When the bond scission of adsorbed CH2CHCHC that gives CHCHCHC* and H* on ruthenium (0001) is calculated with harmonic transition-state theory on rev-vdW-DF2 (remark: this method missed its lab check on barriers), the log10 of the forward rate constant in s⁻¹ (200 °C) is 11.1, the log10 of the forward rate constant in s⁻¹ (300 °C) is 11.3, the log10 of the forward rate constant in s⁻¹ (400 °C) is 11.5 and the log10 of the backward rate constant in s⁻¹ (300 °C, per site at unit coverages) is 6.2.
When the reaction MoO(C2H5)F3* + H* → MoOF3* + C2H6* on Mo(110) is calculated with harmonic transition-state theory on optB88-vdW//rev-vdW-DF2 (remark: the same calculation in rev-vdW-DF2 missed its lab check on barriers), the log10 of the forward rate constant in s⁻¹ (200 °C, per site at unit coverages) is 1.8, the log10 of the forward rate constant in s⁻¹ (300 °C, per site at unit coverages) is 3.9, the log10 of the forward rate constant in s⁻¹ (400 °C, per site at unit coverages) is 5.4 and the log10 of the backward rate constant in s⁻¹ (300 °C, per site at unit coverages) is 2.7.